DFT results

[RPBE//r2SCAN+rVV10] amorphous Si3N4 with 4.3 NH2 and 4.3 NH per nm², etch step (*N)2Si(OH)2 + H2O(g) → (*N)Si(OH)3 + *NH (H2O breaking the Si-N back bond; once the site has reacted with 1 H2O), at the Si that starts bonded to O at 1.65, O at 1.66, N at 1.74 and N at 1.74 Å, whose 1.74 Å bond breaks, 1.16 nm² cell (remark: not checked against measurements; its edge-sharing tetrahedra may be unusually reactive; one patch of a glass that a learned potential made; one site of one small amorphous model; the surface is metastable, as it has a lower form): energy change on forming the product from the separated reactants = -0.04 eV